DFT results

We ran PBE0@PBE on a sheet of YCl3 (on the lattice of InCl3) and found that its electron affinity (EA) is 2.7 eV.

We ran DFT (PBEsol) on a free-standing 2D crystal of molybdenum disulfide (isotropic in-plane strain of +4%) and found that its electron affinity (EA) is 4.8 eV.